According to PET-MAD-S 1.6+D3(BJ) (machine-learned potential), monoclinic AlGaNb2O8 (No. 8) (ε_[001] = +0.5%, uniaxial) has an atomic volume of 12.1 Å³ per atom.